Calculated properties

Formula; Symmetry; System; Functional; Remark; Result
clean Ru(0001) compared with amorphous SiO2 with an OH density of 4.1 nm⁻²; -; "initial uptake of tricarbonyl(trimethylenemethane)ruthenium after the inhibitor 1-hexyne (100 Pa; a layer with a one-molecule gap in each cell wherever it stays), precursor supplied at 10 Pa"; transition-state theory on rev-vdW-DF2//r²SCAN+rVV10 (no better than guessing on published processes); "this method missed its lab check on sticking probabilities; first steps on ideal surfaces, not a film's selectivity; one patch of a glass that a learned potential made; the reference surface relaxed to a lower form; the slab has a lower form; this approach missed its lab check on selectivity; uptake on Ru(0001) is rough"; log10 uptake rate on Ru(0001) minus log10 uptake rate on SiO2 at 150 °C -25.8
gas-phase reaction SnMe3Ph → SnMe3 + Ph; -; -; PBE0-D3(BJ); not checked against measurements; "BDE at 298 K 321.1 kJ/mol; ΔS(298 K, 1 bar) for the reaction 170 J/(mol K)"
gas-phase dissociative ionization e⁻ + BBr3(SMe2) → BBr2(SMe2)⁺ + Br + 2 e⁻; -; -; PBE0-D3(BJ)//ωB97X-D3(BJ); not checked against measurements; 0 K thermochemical threshold energy 9.59 eV
methylated a-SiO2 (SiOCH model) with 2.8 Si-CH3 and 1.4 OH per nm²; -; reaction CF3COOH → C2HO2F3(CH3)* (in which the surface's Si-C bond parts, with what it took from the surface in brackets), lateral cell area: 1.45 nm²; rev-vdW-DF2//r²SCAN+rVV10; "not checked against measurements; one patch of a glass that a learned potential made; the slab may have a lower form"; reaction energy from the separated reactants to the adsorbed products -1.47 eV
O occupying one N site in a stack of orthorhombic-phase Hf0.5Zr0.5O2 between (111)-oriented TiN electrodes; -; 3.5 angstrom beneath interface no. 1 within the electrode, bonding partners 6 Ti, 6.3×10¹³ per square centimetre; LAK; "one site in one model; not checked against measurements"; defect formation energy at the electrode Fermi level, referenced to O2 and N2 molecules -1.82 eV
C substituting for Si at the Σ3 (111)[1-10] symmetric tilt grain boundary in fluorite NiSi2; -; one solute atom per 0.88 nm²; RPBE; not checked against measurements; Rice-Wang change in cleavage work per impurity atom (negative when embrittling), impurity at its minimum-energy site on either cleaved surface -0.70 eV
gaseous RuCp(CO)⁻; -; triplet, anion of: carbonyl(cyclopentadienyl)ruthenium; ωB97M-V//ωB97X-D3(BJ); the singlet is spin-contaminated, so the true gap is probably about twice this; electronic energy of the singlet state with respect to the triplet state 0.18 eV
Ga dangling bond back-bonded to three N atoms near the interface of SiO2 on the polar faces of Al0.25Ga0.75N; -; 0.6 Å into the Al0.25Ga0.75N from interface 1, the metal face, (0001), of Al0.25Ga0.75N against SiO2, total charge 0, reaction: Ga• + HF → Ga-F + H; HISS; "one path at one site in one model; the released atom ends up bonded, not free; an end point may not be fully relaxed; the start is hardly a minimum; the path dips below its end; not checked against measurements"; reaction energy -1.17 eV
Ca5Pb3; P63/mcm, hexagonal; at the r2SCAN equilibrium geometry; HSE06 + Boltzmann transport with a constant mean free path; not checked against measurements; "three-axis-averaged transverse orbital Δρ/ρ(0) at Bℓ = 100 T nm (ℓ the mean free path) 2.6 %; three-axis-averaged transverse orbital Δρ/ρ(0) at Bℓ = 1000 T nm (ℓ the mean free path) 58 %; ordinary (orbital) longitudinal magnetoresistance averaged over three axes at a field–mean-free-path product of 100 T nm 1.1 %; ordinary (orbital) longitudinal magnetoresistance averaged over three axes at a field–mean-free-path product of 1000 T nm 12 %"
gas-phase reaction AsH2(NiPr2) → AsH2(NHiPr) + propene; -; -; transition-state theory on PBE0-D3(BJ); not checked against measurements; "lg(k∞/s⁻¹) at T = 200 °C -15.4; lg(k∞/s⁻¹) at T = 300 °C -10.3; lg(k∞/s⁻¹) at T = 400 °C -6.8"
amorphous HfO2 with 6.7 OH per nm²; -; "surface O atom (bonded to 2 H and Hf; donating an H bond to F; 0.4 Å above the adsorbate-free surface's top heavy atom) beside intact adsorbed MoF6, coverage 0.84 per nm²"; r²SCAN ΔSCF on r²SCAN+rVV10 geometries; "its lab check passed, but had no case like this; one small patch, and a learned potential made the glass; partly dissociated, with a bond stretched by over 18%; a bond of the surface opens"; "O 1s XPS peak position on a binding-energy scale zeroed at the adsorbate-free surface's vacuum level and calibrated with one measured line 538.80 eV; O 1s binding energy shift relative to the substrate peak 4.45 eV; O 1s initial-state shift vs. the substrate line 2.32 eV; final-state contribution to the O 1s core-level shift relative to the substrate peak 2.13 eV"
gaseous VCl3(NHMe); -; name: trichloro(methylamido)vanadium; B2GP-PLYP-D3(BJ)//ωB97X-D3(BJ); "not checked against measurements; spin-contaminated; an electronic state is unsure"; VDE of the anion 4.06 eV
vacancy-compensated Mg-doped wurtzite Al0.67Sc0.33N (Mg on 12.5% of cation sites, vacancies on 4.17% of N sites); -; zero pressure, one Al26Sc16Mg6N46 SQS; r²SCAN+rVV10; this method missed its lab check; "high-frequency relative permittivity ε_∞ perpendicular to c 5.06; electronic dielectric constant along [0001] 5.45"
argutite (germanium oxide); -; F at the O position (FO); DFT (r2SCAN); -; net atomic charge of F from Bader analysis, defect charge state +1 -0.77 e
V_O defect in the interface region of a-HfO2 on a-Al2O3; -; 1.9 Å into the amorphous HfO2 from interface 1, total charge +2, reaction: H in the O vacancy + H on a nearby anion → the vacancy + H2; DFT (r2SCAN); "one path at one site in one model; the reactants have a lower arrangement; only H's modes are counted; not checked against measurements"; "ZPE correction to the forward barrier (H) -0.125 eV; zero-point vibrational energy (ZPVE) correction to the forward barrier height, deuterium case -0.089 eV; ZPE correction to the reverse activation energy (H) -0.049 eV; ΔZPE of the reverse barrier with deuterium -0.035 eV; ZPE correction to ΔE_rxn with ordinary hydrogen (protium) -0.076 eV; zero-point vibrational energy (ZPVE) correction to the energy of reaction, deuterium case -0.054 eV"
m-Hf0.25Zr0.75O2 (space group P21/c) with uncompensated oxygen vacancies at 1.56% of oxygen sites; -; zero pressure, one Zr24Hf8O63 SQS; HSE06 on r²SCAN+rVV10 geometries; not checked against measurements; ΔE relative to the polar Pca2_1 phase -57.5 meV per formula unit
4H-carborundum; -; Cl–vacancy defect pair (ClC–VSi), 4H polytype, charge 0, spin 1/2, on the hexagonal site of C and the quasi-cubic site of Si, about C1 symmetry, nucleus: C with 3 Si at 1.79 to 1.80 Å, 3.37 Å from the atom with the most spin; DD-PBE0 on HSE06 geometries; -; "isotropic ¹³C hyperfine coupling constant 29.7 MHz; axial component b of the carbon-13 hyperfine tensor (A∥ = a + 2b) 15.4 MHz; Voronoi spin population of the atom 0.164 electrons"
zinc blende Al0.67Sc0.33N with Si on 18.8% of the cation sites and compensating vacancies on 6.25% of the cation sites; -; stress-free, one quasi-random Al20Sc16Si9N48 cell; DFT-PBEsol; not checked against measurements; lattice constant a 4.493 Å
In-substituted wurtzite GaN (41.7% cation-site substitution); -; fully relaxed, one Ga28In20N48 SQS, lowest unconstrained polarization switching pathway found for 48 f.u.; HSE06 on r²SCAN+rVV10 geometries; -; calculated electronic band gap (at the transition state) 1.9 eV
the gas-phase reaction NbCl4 → NbCl3 + Cl; -; -; a collision-limit estimate on PBE0-D3(BJ) with Lindemann falloff; not checked against measurements; lg(k_upper / s⁻¹) at 300 °C, 100 Pa of N2 -19.9
aqueous hydrolysis of the Si-N bond of SiF3-NHSiH3 (Si3N4 cluster model) assisted by ethylenediamine (EDA); -; with 3 extra explicit water molecules and 1 M etchant, via an associative route; ωB97M-V/SMD//B3LYP-D4; "this method missed its lab check; the change with temperature is unreliable; another path, with a much lower barrier, may be taken instead; ωB97M-V's Si-N barriers are far below those from measured etch rates"; "maximum Gibbs energy rise from the reactants or any minimum to a later transition state at 80 °C 49.9 kJ/mol; log10 of the Eyring rate constant per bond (s⁻¹) at 80 °C and 1 M etchant 5.5"
the reaction SiBr2(CH3)2* → SiBr2CH3* + CH3* on Mo(110); -; -; rev-vdW-DF2; "this method missed its lab check; the path may rise further; only an estimate, as no saddle converged; further bonds break past the saddle"; "E_TS − E_IS, with the adsorbed reactant as initial state 0.13 eV; transition-state energy relative to the gas-phase reactant -0.82 eV"
vacancy-compensated Er-doped Pca2₁ HfO2, Er on 12.5% of cation sites and vacancies on 3.12% of O sites; -; zero external stress, one Hf28Er4O62 SQS supercell, one domain, index 1 for the long axis and 3 for the polar axis, pointing along P relative to fluorite; DFT-PBEsol; not checked against measurements; "elastic stiffness coefficient c11 (Voigt notation) 332 GPa; elastic stiffness coefficient c22 (Voigt notation) 372 GPa; elastic stiffness coefficient c33 (Voigt notation) 376 GPa; elastic stiffness coefficient c23 (Voigt notation) 130 GPa; elastic stiffness coefficient c13 (Voigt notation) 113 GPa; elastic stiffness coefficient c12 (Voigt notation) 144 GPa"
O vacancy with added NH near the interface of amorphous SiO2 on amorphous InGaZnO4; -; at a depth of 6.4 Å in amorphous InGaZnO4 from interface 1; hybrid DFT (HSE06); "one site in one model; not checked against measurements"; "E_b (positive if bound) relative to an isolated NH radical at fixed charge +1 3.47 eV; E_b (positive if bound) relative to an isolated NH radical at fixed charge 0 4.65 eV"
transition state of the gas-phase protolysis Ir(MeCp)(chd) + N2H4 → Ir(NH2NH)(chd) + MeCpH; -; "singlet path; MeCpH: 1-methylcyclopentadiene, chd: 1,3-cyclohexadiene"; ωB97X-D3(BJ); -; "modulus of the imaginary frequency ω‡ 1527 cm-1; Hirshfeld fragment charge (first reactant) -0.22 e"
a bilayer of H-MoSTe (Te-Mo-S from the bottom) on WSe2 sliding from AbA BcB to AbA CaC stacking; -; sites lettered from the bottom, anions in capitals, strained to a common lattice; DFT (LDA); "not checked against measurements; the LDA lacks long-range dispersion"; interlayer binding energy (BE) for the stacking sequence AbA CaC 12.93 meV/Å²
near-interfacial Si DB (back bonds to 2 O and 1 Si) in the SiO2/Si0.75Ge0.25(110) structure with Si0.75Ge0.25 constrained in-plane to the Si lattice; -; 1.4 Å into the amorphous SiO2 from interface 1, total charge 0, reaction: Si• + NH3 → Si-NH2 + H; RPBE; "one path at one site in one model; the released atom ends up bonded, not free; an end point may not be fully relaxed; the path dips below its end; not checked against measurements"; reaction energy -0.42 eV
Br4MoO; P-1, triclinic; -; rev-vdW-DF2; has imaginary modes; "phonon cutoff frequency ν_max, excluding LO–TO splitting 987 cm-1; zero-point vibrational energy 0.033 eV per atom; vibrational entropy S_vib(298 K), per mol f.u. 240.6 J/(mol K)"
a rearranged form of bare C54-TiSi2(001), after adsorbing 11.5 H per nm²; -; 1.57 nm² cell; r²SCAN+rVV10; "a rebuilt layer, which a real surface needn't reach; from a provisional projection"; "mean ICOHP of the intact back bonds to Si, Ti before the modification (surface Si bonded to 2 H of the added atoms) -2.57 eV; mean ICOHP of the intact back bonds to Si, Ti after the modification (surface Si bonded to 2 H of the added atoms) -1.88 eV"
the gas-phase dissociative electron attachment e⁻ + Sb(OEt) → Sb + OEt⁻; -; -; CCSD(T)//ωB97X-D3(BJ); not checked against measurements; 0 K thermochemical threshold energy 0.79 eV
glassy InGaZnO4; -; O atom (bonded to 4 In at 2.11 to 2.35 Å), sample 8, generated by quenching, no defect introduced; DFT (r2SCAN); "such values missed their lab check; a learned potential made the glass"; "¹⁷O C_Q 2.69 MHz; EFG tensor asymmetry 0.85"
AsH3(ads) on bare α-phase Al2O3(0001); -; molecular adsorbate, areal density 0.73 nm⁻²; RPBE-D3//r²SCAN+rVV10; not checked against measurements; adsorption energy, negative when adsorption is favourable -0.72 eV